crystal & symmetry & theory & result & experiment \\
\hline
tetragonal La2Pt2Sb & No. 127 & DFT (PBE) & mean atomic volume 25.1 Å³/atom & - \\
orthorhombic TaCI & No. 59 & hybrid DFT (HSE06) & calculated band gap 0.00 eV & - \\
antimonselite (diantimony triselenide) & - & r2SCAN+D4 & formation enthalpy -0.29 eV atom⁻¹ & formation enthalpy -127.7 kJ/mol (298 K) \\
tetragonal MgPd9TlPb & No. 107 & DFT (r2SCAN) & mass density 11.89 g/cm^3; E_hull (compound itself excluded from the hull) 14 meV atom⁻¹; atomization energy per atom 3.96 eV atom⁻¹; total DOS at the Fermi energy 0.70 per eV per atom & - \\
monoclinic Rb3Mg2PbBi3 & No. 13 & r2SCAN+rVV10 & mean atomic volume 37.5 Å³/atom & - \\
orthorhombic TlCuHfSe3 & No. 63 & hybrid DFT (HSE06) & formation enthalpy -1.00 eV atom⁻¹ & - \\
rhombohedral Ac4P2H2TeS & No. 160 & optB86b-vdW & mass density 7.32 g/cm^3 & - \\
monoclinic Hg2GeF6 & No. 12 & r2SCAN+rVV10 & mean atomic volume 15.0 Å³/atom & - \\